Simulation summary

C13H16O5 (space group C2)
functional: r2SCAN+rVV10 shifted to the HSE06 gap
refractive index in the long-wavelength limit: 1.66
high-frequency dielectric constant: 2.74
real part of the complex refractive index at 589 nm: 1.68
optical birefringence (λ → ∞): 0.093
589 nm birefringence: 0.103
Abbe no.: 41

PuCe3K4S8 (space group R-3m)
functional: r2SCAN+rVV10 shifted to the HSE06 gap
refractive index in the long-wavelength limit: 2.04
high-frequency dielectric constant: 4.17
real part of the complex refractive index at 589 nm: 2.11
optical birefringence (λ → ∞): 0.140
589 nm birefringence: 0.178
photon energy at which the direct absorption coefficient reaches 1 μm⁻¹: 2.60 eV

Np2CrK2S6 (space group C2/m)
functional: r2SCAN+rVV10 shifted to the HSE06 gap
refractive index in the long-wavelength limit: 2.50
high-frequency dielectric constant: 6.23
real part of the complex refractive index at 589 nm: 2.12
optical birefringence (λ → ∞): 0.544
589 nm birefringence: 0.915
photon energy at which the direct absorption coefficient reaches 1 μm⁻¹: 1.46 eV

Na3SmBr6 (space group R-3)
functional: r2SCAN+rVV10 shifted to the HSE06 gap
refractive index in the long-wavelength limit: 1.75
high-frequency dielectric constant: 3.05
real part of the complex refractive index at 589 nm: 1.78
optical birefringence (λ → ∞): 0.021
589 nm birefringence: 0.023
Abbe no.: 30

BaSrLaBiO6 (space group Pc)
functional: r2SCAN shifted to the HSE06 gap
refractive index in the long-wavelength limit: 2.00
high-frequency dielectric constant: 4.01
real part of the complex refractive index at 589 nm: 2.06
optical birefringence (λ → ∞): 0.038
589 nm birefringence: 0.042
Abbe no.: 25

U2NaRb2O7 (space group Cmcm)
functional: r2SCAN+U shifted to the HSE06 gap
refractive index in the long-wavelength limit: 1.92
high-frequency dielectric constant: 3.67
real part of the complex refractive index at 589 nm: 1.97
optical birefringence (λ → ∞): 0.034
589 nm birefringence: 0.029
Abbe no.: 25

CdS2O4As2F12 (space group Fdd2)
functional: r2SCAN shifted to the HSE06 gap
refractive index in the long-wavelength limit: 1.54
high-frequency dielectric constant: 2.38
real part of the complex refractive index at 589 nm: 1.56
optical birefringence (λ → ∞): 0.056
589 nm birefringence: 0.061
Abbe no.: 50

GdKCs2At6 (space group Fm-3m)
functional: r2SCAN+rVV10 shifted to the HSE06 gap
refractive index in the long-wavelength limit: 1.87
high-frequency dielectric constant: 3.50
real part of the complex refractive index at 589 nm: 1.93
Abbe no.: 20
photon energy at which the direct absorption coefficient reaches 1 μm⁻¹: 3.70 eV
calculated blueshift of the absorption onset from the bandgap: 0.07 eV

Fe2Sr3N4 (space group Pnna)
functional: r2SCAN shifted to the HSE06 gap
refractive index in the long-wavelength limit: 2.61
high-frequency dielectric constant: 6.83
real part of the complex refractive index at 589 nm: 2.98
optical birefringence (λ → ∞): 0.427
589 nm birefringence: 0.649
photon energy at which the direct absorption coefficient reaches 1 μm⁻¹: 2.41 eV

VNaTeO6 (space group P-31c)
functional: r2SCAN shifted to the HSE06 gap
refractive index in the long-wavelength limit: 2.12
high-frequency dielectric constant: 4.49
real part of the complex refractive index at 589 nm: 2.24
optical birefringence (λ → ∞): 0.225
589 nm birefringence: 0.264
Abbe no.: 12

Pu2MgBr6 (space group C2/m)
functional: r2SCAN+rVV10 shifted to the HSE06 gap
refractive index in the long-wavelength limit: 2.45
high-frequency dielectric constant: 5.98
real part of the complex refractive index at 589 nm: 1.55
optical birefringence (λ → ∞): 1.011
589 nm birefringence: 0.850
photon energy at which the direct absorption coefficient reaches 1 μm⁻¹: 1.25 eV

TaLiO3 (space group P4mm)
functional: r2SCAN shifted to the HSE06 gap
refractive index in the long-wavelength limit: 1.95
high-frequency dielectric constant: 3.82
real part of the complex refractive index at 589 nm: 2.00
optical birefringence (λ → ∞): 0.030
589 nm birefringence: 0.029
Abbe no.: 32
expt.: TaLiO3 (R3c): refractive index 2.18 (single crystal, at 633 nm, listed as n0), electronic permittivity 4.73 (single crystal, at 500 nm, in the basal plane, square of index near 500 nm, not long-wavelength limit), size of the birefringence 0.002 (at 632.8 nm)

Ta10CoBa4O30 (space group Imm2)
functional: r2SCAN+U shifted to the HSE06 gap
refractive index in the long-wavelength limit: 2.12
high-frequency dielectric constant: 4.49
real part of the complex refractive index at 589 nm: 2.18
optical birefringence (λ → ∞): 0.045
589 nm birefringence: 0.053
Abbe no.: 27

C15H11Cl2NO2 (space group P-1)
functional: r2SCAN+rVV10 shifted to the HSE06 gap
refractive index in the long-wavelength limit: 1.83
high-frequency dielectric constant: 3.34
real part of the complex refractive index at 589 nm: 1.89
optical birefringence (λ → ∞): 0.337
589 nm birefringence: 0.403
Abbe no.: 15

RhInBa3O6 (space group R-3c)
functional: r2SCAN shifted to the HSE06 gap
refractive index in the long-wavelength limit: 2.13
high-frequency dielectric constant: 4.55
real part of the complex refractive index at 589 nm: 2.20
optical birefringence (λ → ∞): 0.128
589 nm birefringence: 0.152
Abbe no.: 24

CrV3Sb2(PO4)6 (space group P1)
functional: r2SCAN+U shifted to the HSE06 gap
refractive index in the long-wavelength limit: 1.80
high-frequency dielectric constant: 3.22
real part of the complex refractive index at 589 nm: 1.83
optical birefringence (λ → ∞): 0.090
589 nm birefringence: 0.097
Abbe no.: 30